Relaxed structures from a DFT study of these cases:
- an O vacancy with added S near the interface of monoclinic HfO2(001) on amorphous SiO2
- an O vacancy near the interface of monoclinic HfO2(001) on amorphous SiO2

They can include metastable forms and reference structures, such as a clean host or a free molecule. Learned potentials proposed many of the starting structures, and made any amorphous part.

A periodic cell (Hf50O177SSi39, charge +2), relaxed in r2SCAN:
267
Lattice="11.4649 0 0 0.1224 11.5557 0 0 0 26.6217" pbc="T T T"
O 10.52 1.828 0.113
O 0.54 4.068 0.061
O 2.936 8.62 0.105
O 7.983 8.819 0.087
O 3.483 11.319 0.074
O 1.206 6.724 0.233
O 6.239 4.136 0.293
O 2.842 2.298 0.498
O 9.681 5.324 0.492
O 0.647 9.315 0.521
O 7.507 0.27 0.594
Hf 5.743 11.403 0.624
O 5.51 7.009 0.766
Hf 3.6 6.775 0.991
Hf 10.052 9.015 0.965
Hf 0.829 2.24 1.205
Hf 7.834 4.498 1.238
Hf 4.789 3.178 1.327
Hf 9.176 0.78 1.388
Hf 2.471 10.107 1.535
Hf 0.176 5.58 1.569
Hf 6.883 8 1.655
O 1.251 0.32 1.769
O 8.39 2.7 1.83
O 3.704 4.886 1.773
O 5.924 9.749 1.883
O 10.697 7.362 2.012
O 5.543 1.469 2.335
O 10.199 10.703 2.412
O 0.982 3.786 2.538
O 7.816 6.186 2.456
O 3.362 8.381 2.582
O 10.884 1.761 2.742
O 8.678 8.687 2.725
O 6.379 4.042 2.826
O 1.761 6.286 2.803
O 3.92 10.986 2.774
O 3.613 2.857 3.215
O 10.363 5.114 3.214
O 8.187 0.56 3.266
O 1.313 9.751 3.272
O 5.959 7.605 3.491
Hf 0.293 0.018 3.637
Hf 7.23 2.315 3.664
Hf 2.714 4.629 3.665
Hf 9.571 6.99 3.7
Hf 4.921 9.379 3.726
Hf 4.06 1.074 3.997
Hf 10.941 3.37 4.131
Hf 6.403 5.716 4.145
Hf 1.85 7.95 4.106
Hf 8.759 10.326 4.081
O 2.021 0.818 4.399
O 4.404 5.423 4.47
O 6.747 10.045 4.474
O 8.942 3.01 4.554
O 11.306 7.568 4.579
O 5.948 1.346 5.033
O 1.386 3.661 5.089
O 8.297 5.956 5.11
O 10.633 10.572 5.053
O 3.729 8.279 5.154
O 11.234 1.495 5.343
O 4.463 10.753 5.346
O 6.697 3.821 5.394
O 2.146 6.113 5.399
O 9.039 8.424 5.393
O 3.69 2.084 5.903
O 10.583 4.464 5.917
O 1.456 9.007 5.917
O 8.376 11.39 5.911
O 6.041 6.658 6.039
Hf 1.689 1.776 6.243
Hf 8.584 4.096 6.33
Hf 4.016 6.422 6.333
Hf 10.95 8.673 6.33
Hf 6.385 11.008 6.266
Hf 10.003 0.45 6.705
Hf 5.416 2.795 6.683
Hf 0.858 5.11 6.732
Hf 3.196 9.697 6.712
Hf 7.777 7.396 6.763
O 2.216 11.48 7.018
O 4.467 4.588 7.105
O 6.848 9.199 7.133
O 9.183 2.335 7.262
O 11.449 6.924 7.271
O 10.981 10.327 7.64
O 6.361 1.114 7.671
O 1.747 3.415 7.69
O 8.667 5.721 7.743
O 4.089 8.019 7.76
O 4.899 10.586 7.925
O 0.203 1.339 7.956
O 7.138 3.669 7.999
O 2.534 5.987 8.023
O 9.45 8.229 8.092
O 8.884 0.105 8.524
O 4.416 2.504 8.542
O 2.093 9.356 8.522
O 11.194 4.735 8.553
O 6.745 7.103 8.666
Hf 8.029 1.921 8.919
Hf 3.471 4.302 8.915
Hf 5.75 8.871 8.929
Hf 1.213 11.176 8.853
Hf 10.367 6.57 9.053
Hf 4.887 0.662 9.236
Hf 0.32 2.961 9.297
Hf 7.25 5.282 9.369
Hf 2.591 7.604 9.426
Hf 9.417 9.863 9.373
O 2.882 0.345 9.586
O 5.238 5.002 9.811
O 7.438 9.557 9.821
O 0.602 7.164 10.041
O 9.761 2.16 10.212
O 2.147 3.28 10.228
O 11.252 10.385 10.188
O 6.739 0.921 10.294
O 9.104 5.468 10.331
O 4.489 7.844 10.376
O 0.696 1.14 10.509
O 7.501 3.423 10.549
O 2.967 5.686 10.578
O 5.172 10.327 10.556
O 9.822 8.093 10.894
O 4.518 1.671 11.053
O 11.369 4.073 11.089
O 2.134 8.909 11.107
O 8.961 11.019 11.171
Hf 2.566 1.357 11.375
Hf 10.516 0.402 11.491
Hf 4.885 6.046 11.536
O 6.876 6.288 11.505
Hf 9.371 3.811 11.579
Hf 7.044 10.523 11.664
Hf 6.306 2.296 11.821
Hf 0.271 8.311 11.797
Hf 1.654 4.691 11.915
Hf 3.829 9.624 11.922
O 2.739 11.23 12.313
O 5.258 4.025 12.419
O 1.607 6.82 12.534
Hf 8.478 7.193 12.502
O 7.533 8.906 12.552
O 11.331 10.421 12.646
O 2.704 3.022 12.729
O 7.181 0.628 13.003
O 8.033 2.883 12.998
O 4.048 7.806 12.973
O 9.41 5.147 13.065
O 5.237 10.713 13.146
O 3.493 5.372 13.19
S 10.894 2.248 13.318
O 10.624 7.218 13.304
Si 4.113 3.446 13.485
O 0.524 4.799 13.55
O 9.728 0.93 13.559
O 5.001 1.919 13.557
Si 2.872 6.84 13.561
Si 8.209 1.536 13.89
Si 10.694 5.663 13.961
O 1.212 9.028 14.034
Si 4.882 0.371 14.213
Si 0.209 10.344 14.211
O 8.064 6.967 14.436
O 3.39 0.407 14.79
O 3.915 3.677 15.033
O 10.348 9.973 15.025
O 2.501 7.108 15.113
O 1.029 11.443 15.051
O 5.836 0.288 15.503
O 7.928 1.716 15.453
Si 1.775 8.497 15.51
O 10.568 5.412 15.552
Si 2.483 11.265 15.789
Si 8.067 7.158 16.03
O 2.791 9.668 15.95
Si 6.613 1.389 16.406
O 0.465 8.455 16.43
O 6.616 7.63 16.515
O 9.176 8.249 16.501
Si 10.449 9.188 16.452
O 5.749 2.736 16.644
Si 4.368 3.596 16.574
O 8.493 5.852 16.92
O 4.534 5.135 16.998
Si 10.046 5.431 17.109
O 2.439 0.362 17.226
O 3.17 2.904 17.397
O 4.306 7.744 17.588
O 10.443 10.242 17.645
O 7.001 0.731 17.811
Si 5.845 8.279 17.769
O 6.163 9.86 17.773
O 11.026 6.498 17.855
O 2.237 6.097 17.951
Si 3.846 6.223 17.984
O 10.126 4.137 18.111
Si 2.685 1.607 18.226
Si 6.908 10.948 18.729
Si 0.873 6.322 18.805
O 1.266 1.853 18.922
O 3.86 1.248 19.249
O 6.339 7.749 19.222
Si 9.998 10.524 19.178
O 8.38 10.527 19.26
O 4.477 5.888 19.433
O 10.563 0.362 19.586
Si 10.611 4.202 19.7
O 0.544 5.037 19.731
O 1.103 7.655 19.657
O 5.914 11.186 19.977
Si 0.204 1.432 20.071
Si 5.819 6.503 20.107
O 10.603 9.361 20.123
O 7.034 5.455 20.216
O 10.835 2.767 20.379
Si 4.68 0.674 20.517
O 1.714 10.052 20.492
O 9.525 4.938 20.638
Si 0.608 8.855 20.589
O 5.54 1.862 21.179
O 1.048 0.894 21.353
Si 8.096 5.011 21.358
O 3.701 11.546 21.507
O 5.357 6.914 21.604
Si 2.127 11.156 21.627
O 7.583 3.555 21.922
O 5.086 4.266 22.004
O 0.53 8.374 22.13
Si 6.074 2.996 22.183
O 8.159 6.144 22.543
Si 4.965 5.749 22.654
O 1.753 10.502 23.077
O 3.488 5.879 23.224
Si 0.769 9.246 23.465
O 5.968 2.336 23.675
O 5.981 5.828 23.912
Si 7.397 6.578 23.922
O 10.815 9.755 24.02
O 7.158 8.149 24.211
O 10.17 0.665 24.326
O 11.171 2.989 24.427
O 1.774 4.494 24.404
O 8.316 10.4 24.497
O 3.518 1.403 24.553
Si 3.239 5.098 24.623
O 1.383 8.317 24.626
O 10.827 5.546 24.745
Si 4.832 2.364 24.807
Si 9.842 10.742 24.815
O 4.24 3.852 24.926
Si 0.352 4.327 25.063
Si 11.099 1.605 25.204
O 8.239 6.011 25.191
Si 7.313 9.378 25.262
O 1.147 1.101 25.684
Si 9.746 6.229 25.729
O 5.982 10.163 25.701
O 3.447 6.104 25.812
Si 2.786 1.09 25.961
O 10.191 7.735 26.007
Si 1.431 8.196 26.22
O 5.284 1.794 26.285
O 10.006 10.765 26.44

A periodic cell (Hf50O177SSi39), relaxed in r2SCAN:
267
Lattice="11.4649 0 0 0.1224 11.5557 0 0 0 26.6217" pbc="T T T"
O 10.513 1.828 0.109
O 0.535 4.07 0.057
O 2.923 8.622 0.117
O 7.972 8.818 0.095
O 3.48 11.32 0.077
O 1.182 6.729 0.219
O 6.236 4.146 0.293
O 2.83 2.302 0.495
O 9.674 5.325 0.486
O 0.634 9.321 0.529
O 7.499 0.265 0.59
Hf 5.733 11.407 0.657
O 5.482 7.025 0.768
Hf 3.577 6.777 1.021
Hf 10.038 9.017 0.982
Hf 0.819 2.235 1.212
Hf 7.83 4.494 1.249
Hf 4.791 3.182 1.347
Hf 9.165 0.779 1.399
Hf 0.168 5.581 1.575
Hf 2.466 10.108 1.556
Hf 6.866 7.994 1.67
O 1.25 0.323 1.77
O 8.378 2.691 1.818
O 3.703 4.883 1.775
O 5.923 9.752 1.892
O 10.683 7.361 2.004
O 5.531 1.456 2.327
O 10.186 10.695 2.405
O 0.972 3.783 2.532
O 7.798 6.182 2.451
O 3.353 8.38 2.587
O 10.867 1.751 2.725
O 8.666 8.679 2.73
O 6.366 4.028 2.824
O 1.765 6.286 2.784
O 3.917 10.983 2.78
O 3.608 2.853 3.216
O 10.348 5.113 3.189
O 8.175 0.554 3.265
O 1.303 9.752 3.272
O 5.942 7.599 3.491
Hf 0.277 0.02 3.651
Hf 7.216 2.309 3.684
Hf 2.703 4.627 3.68
Hf 9.56 6.988 3.715
Hf 4.916 9.38 3.752
Hf 4.044 1.073 4.023
Hf 10.924 3.366 4.128
Hf 1.843 7.95 4.126
Hf 8.74 10.32 4.104
Hf 6.391 5.709 4.163
O 2.01 0.803 4.403
O 8.924 3.015 4.523
O 4.397 5.404 4.473
O 6.733 10.035 4.485
O 11.298 7.564 4.568
O 5.935 1.345 5.03
O 10.62 10.576 5.047
O 1.375 3.656 5.075
O 8.285 5.958 5.097
O 3.721 8.281 5.154
O 11.22 1.496 5.314
O 6.685 3.815 5.397
O 2.145 6.111 5.378
O 9.035 8.42 5.396
O 4.459 10.758 5.356
O 3.676 2.083 5.904
O 10.559 4.468 5.862
O 1.443 9.003 5.914
O 8.357 11.376 5.912
O 6.031 6.651 6.033
Hf 1.668 1.765 6.265
Hf 8.568 4.089 6.339
Hf 6.366 11.006 6.31
Hf 4.004 6.405 6.357
Hf 10.937 8.65 6.357
Hf 9.988 0.452 6.711
Hf 5.399 2.787 6.72
Hf 0.837 5.093 6.721
Hf 3.19 9.691 6.738
Hf 7.767 7.389 6.79
O 2.224 11.481 7.031
O 4.461 4.585 7.13
O 6.845 9.198 7.144
O 9.128 2.314 7.203
O 11.428 6.897 7.241
O 10.962 10.317 7.635
O 6.324 1.104 7.673
O 1.738 3.412 7.676
O 8.63 5.698 7.728
O 4.091 8.001 7.748
O 0.192 1.347 7.897
O 7.114 3.649 8.003
O 2.512 5.974 8.007
O 4.884 10.572 7.95
O 9.453 8.194 8.098
O 11.122 4.682 8.427
O 8.894 0.112 8.518
O 2.1 9.336 8.5
O 4.377 2.494 8.558
O 6.719 7.089 8.652
Hf 8.026 1.93 8.938
Hf 3.415 4.286 8.949
Hf 1.185 11.148 8.868
Hf 5.741 8.865 8.959
Hf 10.371 6.507 9.083
Hf 4.825 0.67 9.308
Hf 0.271 2.956 9.303
Hf 7.209 5.264 9.387
Hf 2.581 7.59 9.435
Hf 9.428 9.855 9.383
O 2.856 0.303 9.654
O 5.206 4.958 9.832
O 7.442 9.524 9.832
O 0.589 7.239 9.945
O 9.806 2.318 10.052
O 2.084 3.221 10.225
O 11.267 10.217 10.203
O 6.726 0.934 10.282
O 9.025 5.486 10.323
O 0.627 1.003 10.368
O 4.482 7.803 10.351
O 7.514 3.42 10.558
O 2.917 5.628 10.579
O 5.185 10.309 10.577
O 11.343 4.508 10.897
O 9.787 8.029 10.888
O 4.491 1.649 11.128
O 2.141 8.936 11.062
O 8.962 11.057 11.114
Hf 2.417 1.407 11.452
Hf 9.475 3.825 11.549
Hf 4.845 6.04 11.531
O 6.837 6.327 11.495
Hf 10.548 0.352 11.629
Hf 0.253 8.332 11.736
Hf 7.06 10.525 11.67
Hf 6.34 2.284 11.849
Hf 3.782 9.69 11.931
Hf 1.57 4.602 12.014
O 2.681 11.254 12.37
O 5.385 4.066 12.485
O 1.593 6.88 12.471
Hf 8.467 7.188 12.489
O 7.587 8.93 12.585
O 11.376 10.315 12.633
O 2.874 3.069 12.73
S 0.139 2.361 12.765
O 8.258 2.729 12.896
O 7.12 0.625 12.981
O 4.009 7.891 12.965
O 9.464 5.142 13.067
O 3.516 5.447 13.158
O 5.214 10.716 13.164
O 10.578 7.287 13.324
O 9.674 0.542 13.531
Si 4.233 3.464 13.509
Si 2.841 6.889 13.514
O 5.075 1.948 13.631
O 0.609 5.011 13.695
Si 8.363 1.368 13.817
Si 10.691 5.746 13.989
O 1.241 9.054 14.079
Si 4.91 0.382 14.223
Si 0.2 10.353 14.219
O 8.037 6.923 14.447
O 3.419 0.438 14.824
O 4.029 3.798 15.043
O 2.527 7.122 15.095
O 10.379 9.912 15.057
O 1.032 11.446 15.064
O 7.966 1.682 15.367
O 5.854 0.259 15.523
Si 1.808 8.503 15.52
O 10.496 5.469 15.58
Si 2.489 11.273 15.782
Si 8.06 7.136 16.031
O 2.811 9.681 15.989
Si 6.688 1.38 16.343
O 6.622 7.65 16.528
O 9.201 8.195 16.512
O 0.511 8.404 16.471
Si 10.488 9.12 16.461
O 5.818 2.726 16.638
Si 4.449 3.603 16.575
O 8.443 5.847 16.979
O 4.599 5.114 17.106
Si 10.005 5.441 17.129
O 2.423 0.362 17.235
O 3.223 2.89 17.35
O 4.312 7.74 17.613
O 10.469 10.17 17.666
O 7.075 0.731 17.769
Si 5.85 8.288 17.778
O 6.171 9.869 17.792
O 11 6.488 17.897
O 2.242 6.081 17.973
Si 3.852 6.221 18.02
O 10.105 4.136 18.127
Si 2.698 1.623 18.193
Si 6.942 10.975 18.702
Si 0.867 6.311 18.81
O 1.285 1.914 18.9
O 6.339 7.764 19.241
Si 10.02 10.515 19.172
O 3.851 1.27 19.251
O 8.402 10.539 19.268
O 10.605 0.359 19.54
O 4.445 5.936 19.5
Si 10.603 4.198 19.705
O 0.54 5.027 19.746
O 1.097 7.642 19.671
Si 0.227 1.443 20.033
O 5.95 11.242 19.953
Si 5.813 6.53 20.133
O 7.022 5.469 20.233
O 10.614 9.382 20.166
O 10.833 2.756 20.375
Si 4.689 0.694 20.498
O 1.738 10.035 20.488
Si 0.619 8.851 20.597
O 9.519 4.927 20.657
O 5.523 1.888 21.186
O 1.078 0.894 21.309
Si 8.088 5.021 21.369
O 3.725 11.535 21.489
O 5.378 6.94 21.642
Si 2.146 11.155 21.605
O 7.569 3.568 21.938
O 5.074 4.288 22.016
O 0.554 8.373 22.14
Si 6.057 3.014 22.195
O 8.154 6.157 22.551
Si 4.963 5.767 22.676
O 1.758 10.519 23.062
O 3.486 5.907 23.242
Si 0.775 9.264 23.466
O 5.955 2.347 23.683
O 5.983 5.827 23.931
Si 7.391 6.59 23.932
O 10.814 9.772 24
O 7.141 8.158 24.218
O 10.158 0.67 24.326
O 11.174 2.987 24.424
O 1.76 4.513 24.393
O 8.312 10.394 24.497
O 3.511 1.407 24.559
Si 3.225 5.113 24.635
O 1.385 8.347 24.634
O 10.812 5.544 24.74
Si 4.82 2.372 24.819
Si 9.836 10.742 24.816
O 4.224 3.861 24.914
Si 0.344 4.33 25.065
Si 11.094 1.603 25.206
O 8.236 6.021 25.192
Si 7.302 9.386 25.278
O 1.141 1.09 25.674
Si 9.743 6.238 25.733
O 5.973 10.175 25.708
O 3.43 6.106 25.83
Si 2.779 1.089 25.969
O 10.182 7.747 25.997
Si 1.418 8.206 26.23
O 5.277 1.806 26.29
O 10.003 10.761 26.434

A periodic cell (Hf50O177SSi39), relaxed in r2SCAN:
267
Lattice="11.4649 0 0 0.1224 11.5557 0 0 0 26.6217" pbc="T T T"
O 0.541 4.061 0.034
O 10.487 1.817 0.087
O 2.871 8.625 0.087
O 7.93 8.827 0.112
O 3.449 11.301 0.09
O 1.158 6.716 0.192
O 6.125 4.146 0.296
O 2.768 2.274 0.501
O 9.649 5.263 0.536
O 0.577 9.293 0.501
O 7.443 0.245 0.585
O 5.438 7 0.749
Hf 5.673 11.386 0.671
Hf 3.53 6.759 0.954
Hf 9.985 8.996 0.971
Hf 0.77 2.209 1.212
Hf 7.74 4.473 1.226
Hf 9.109 0.769 1.385
Hf 4.707 3.168 1.38
Hf 2.395 10.074 1.55
Hf 0.123 5.56 1.573
O 3.596 4.874 1.748
Hf 6.803 7.976 1.672
O 1.187 0.295 1.777
O 8.294 2.668 1.795
O 5.839 9.72 1.888
O 10.621 7.334 1.996
O 5.452 1.418 2.352
O 7.728 6.145 2.444
O 10.112 10.669 2.385
O 0.894 3.749 2.531
O 3.274 8.331 2.564
O 10.799 1.718 2.73
O 8.599 8.645 2.716
O 6.281 3.993 2.817
O 1.666 6.251 2.811
O 3.83 10.935 2.799
O 3.514 2.821 3.221
O 10.308 5.09 3.217
O 8.108 0.528 3.252
O 1.219 9.706 3.257
O 5.868 7.557 3.488
Hf 7.12 2.263 3.678
Hf 2.599 4.593 3.694
Hf 9.476 6.944 3.701
Hf 0.316 11.531 3.65
Hf 4.818 9.327 3.759
Hf 3.948 1.03 4.032
Hf 10.839 3.329 4.14
Hf 1.758 7.91 4.124
Hf 8.645 10.282 4.085
Hf 6.298 5.663 4.161
O 1.917 0.733 4.429
O 8.833 2.99 4.502
O 4.303 5.358 4.469
O 6.634 10 4.463
O 11.21 7.524 4.561
O 5.84 1.292 5.035
O 10.522 10.531 5.038
O 1.284 3.608 5.089
O 8.194 5.906 5.095
O 3.624 8.226 5.156
O 11.135 1.45 5.341
O 6.578 3.752 5.392
O 2.045 6.051 5.405
O 8.931 8.364 5.367
O 4.36 10.698 5.378
O 3.565 2.022 5.894
O 10.461 4.375 5.92
O 1.34 8.968 5.908
O 8.248 11.31 5.888
O 5.929 6.565 6.042
Hf 1.57 1.689 6.302
Hf 8.456 4.017 6.339
Hf 10.835 8.577 6.335
Hf 6.264 10.934 6.308
Hf 3.905 6.321 6.371
Hf 9.873 0.4 6.699
Hf 5.287 2.707 6.718
Hf 0.739 5.014 6.764
Hf 7.671 7.32 6.775
Hf 3.077 9.629 6.763
O 4.33 4.488 7.136
O 6.699 9.108 7.108
O 2.134 11.433 7.11
O 8.969 2.23 7.161
O 11.319 6.824 7.231
O 10.85 10.248 7.643
O 6.171 1.009 7.684
O 1.615 3.31 7.702
O 8.524 5.617 7.736
O 3.964 7.921 7.755
O 0.055 1.238 7.976
O 6.985 3.568 8.014
O 2.409 5.868 8.031
O 9.339 8.127 8.011
O 4.752 10.479 7.99
O 8.751 0.046 8.443
O 4.209 2.362 8.522
O 11.08 4.638 8.548
O 1.946 9.252 8.503
O 6.632 7.012 8.669
Hf 7.874 1.834 8.929
Hf 3.269 4.147 8.966
Hf 5.671 8.793 8.973
Hf 1.032 11.078 8.952
Hf 10.198 6.445 9.058
Hf 4.674 0.56 9.334
Hf 9.406 9.803 9.281
Hf 0.087 2.838 9.386
Hf 7.071 5.169 9.405
Hf 2.441 7.499 9.394
O 7.412 9.498 9.72
O 2.679 0.13 9.773
O 5.046 4.892 9.812
O 9.557 2.382 9.941
O 0.487 7.027 9.936
O 11.242 10.004 10.227
O 6.564 0.852 10.313
O 1.935 3.126 10.293
O 8.91 5.344 10.339
O 4.352 7.728 10.348
O 0.381 0.95 10.607
O 7.223 3.33 10.626
O 2.785 5.568 10.621
O 5.187 10.178 10.613
O 9.619 7.887 10.751
O 9.014 11.023 10.908
O 4.225 1.697 11.03
O 11.147 4.026 11.128
O 2.049 8.849 11.078
O 6.679 6.177 11.483
Hf 2.289 1.149 11.581
Hf 9.115 3.619 11.603
Hf 4.701 5.914 11.555
Hf 7.213 10.507 11.575
Hf 11.512 8.216 11.702
Hf 3.744 9.38 11.836
Hf 5.971 2.177 11.879
Hf 1.42 4.608 11.946
Hf 10.584 11.48 12.059
Hf 8.338 7.089 12.4
O 7.362 8.804 12.443
O 3.363 11.168 12.418
O 5.024 3.972 12.476
O 1.464 6.874 12.59
O 2.451 2.979 12.816
O 10.931 9.73 12.785
O 5.942 0.11 12.852
O 0.915 0.32 13.007
O 7.66 2.453 13.019
O 3.994 7.643 12.979
O 9.122 4.999 13.07
O 10.412 7.043 13.157
O 8.647 0.035 13.313
O 3.248 5.292 13.278
S 10.478 2.262 13.372
Si 3.838 3.486 13.562
O 0.365 4.827 13.591
Si 2.712 6.813 13.603
O 4.603 1.917 13.683
Si 10.443 5.55 13.906
Si 8.641 1.517 13.973
Si 5.127 0.451 14.21
O 1.772 9.607 14.197
O 8.06 7.007 14.397
Si 1.081 11.106 14.401
O 4.298 10.893 14.894
O 3.851 3.74 15.133
O 2.404 7.256 15.129
O 11.091 10.968 15.124
O 6.13 0.66 15.433
O 1.888 0.327 15.486
O 10.274 5.288 15.503
O 8.333 1.807 15.563
Si 1.808 8.702 15.567
O 9.176 9.088 15.552
Si 8.316 7.717 15.805
O 0.292 8.648 16.097
Si 10.546 9.75 16.059
Si 3.251 11.06 16.136
Si 6.932 1.659 16.389
O 6.085 3.044 16.513
Si 4.621 3.758 16.536
O 6.883 7.977 16.486
O 2.758 9.565 16.571
O 4.787 5.329 16.836
Si 10.261 5.786 17.042
O 9.101 6.908 17.004
O 3.667 0.378 17.374
O 0.237 6.416 17.429
O 10.322 10.32 17.536
O 3.602 3.032 17.558
O 4.649 7.85 17.718
Si 6.164 8.44 17.837
O 7.079 0.987 17.856
O 6.363 10.036 17.852
Si 4.249 6.302 18.002
O 10.02 4.675 18.237
O 2.676 6.129 18.203
Si 3.192 1.654 18.281
O 1.611 1.564 18.59
Si 1.192 6.427 18.726
Si 7.032 11.194 18.763
Si 10.092 10.669 19.081
O 5.034 5.801 19.32
O 6.72 7.836 19.256
O 8.499 10.816 19.341
O 10.78 0.46 19.409
O 1.201 7.844 19.477
O 4.022 1.633 19.647
Si 10.759 4.409 19.689
O 0.641 5.308 19.747
Si 0.499 1.481 19.78
O 11.221 2.893 19.916
O 10.71 9.507 20.026
O 5.985 11.319 19.985
Si 6.217 6.553 20.113
O 7.453 5.555 20.345
Si 0.706 8.976 20.488
O 1.839 10.149 20.452
Si 4.836 0.761 20.721
O 9.823 4.795 20.955
O 1.254 1.036 21.164
O 5.825 1.749 21.509
Si 8.36 5.02 21.573
O 5.541 6.895 21.559
Si 2.214 11.254 21.594
O 3.82 11.547 21.611
O 5.226 4.238 21.954
O 0.594 8.464 22.026
O 7.741 3.606 22.132
Si 6.235 3.035 22.366
Si 5.053 5.729 22.577
O 8.337 6.162 22.748
O 1.689 10.624 23.018
O 3.555 5.858 23.103
Si 0.747 9.32 23.395
O 6.044 2.505 23.895
O 6.012 5.785 23.88
O 10.762 9.774 23.927
Si 7.397 6.569 24.026
O 10.129 0.669 24.314
O 1.684 4.708 24.324
O 7.111 8.133 24.268
O 11.261 2.95 24.398
Si 3.2 5.181 24.544
O 8.27 10.386 24.487
O 3.523 1.409 24.577
O 1.338 8.396 24.582
O 10.676 5.456 24.751
Si 9.801 10.734 24.786
Si 4.789 2.427 24.891
O 4.097 3.876 24.913
Si 0.328 4.336 25.047
Si 11.094 1.579 25.191
Si 7.265 9.392 25.294
O 8.12 5.991 25.364
O 1.122 1.024 25.663
O 3.436 6.21 25.708
O 5.928 10.173 25.708
Si 9.678 6.181 25.789
Si 2.756 1.066 25.969
O 10.127 7.695 25.997
Si 1.373 8.2 26.183
O 5.203 1.818 26.357
O 9.969 10.738 26.405
